* tetragonal Pb₂SSe(100) surface (P4/nmm), 6.4 Å film: HSE06 electron affinity 3.76 eV
* rhombohedral ScAlN₂(112̄0) surface (R3m), 9.8 Å film: rSCAN electron affinity 2.09 eV
* rutile HfO₂(001) surface, 4.9 Å film: PBE electron affinity 2.25 eV [measured: HfO2 (phase not stated): electron affinity = 2.5 eV]
* rutile GeO₂(100) surface, 13.3 Å film: r²SCAN electron affinity 5.92 eV
* SnGe2SeTe2 (Cm), (010) surface, 4.2 Å film: PBE electron affinity 3.92 eV
* tetragonal Al₅PAs₄(100) surface (I4̄), 17.8 Å film: PBEsol electron affinity 4.46 eV
* BiInS3 (P21/m), (010) surface, 7.7 Å film: HSE06@PBE electron affinity 3.60 eV
* rhombohedral Bi2Se3 (R-3m), sheet, 1 layer: LDA electron affinity 5.14 eV
* tetragonal Ga₂AlP₃(100) surface (I4̄m2), 5.8 Å film: HSE06@PBE electron affinity 4.87 eV
* tetragonal TlSe(101) surface (I4/mcm), 5.2 Å film: PBE electron affinity 3.81 eV
* orthorhombic Ti₂SnGeO₈(001) surface (Immm), 9.8 Å film: PBE electron affinity 5.85 eV
* monoclinic Ge₄S₂SeTe (Pm), 2D sheet, 1 layer: rev-vdW-DF2 (remark: doubtful) electron affinity 3.90 eV
* monoclinic Ge₂SSe (P2₁/m), 2D sheet, 4 layers: LDA electron affinity 3.94 eV
* monoclinic GeSi₂(100) surface (C2/m), 11.7 Å film, hydrogen-capped: PBEsol electron affinity 3.67 eV
* In3Ga3Se2Te4 (Cm), sheet, 2 layers: r²SCAN+D3(BJ) (remark: doubtful) electron affinity 3.97 eV
* CsI, (110)-oriented film, about 10 Å thick: LDA electron affinity 1.41 eV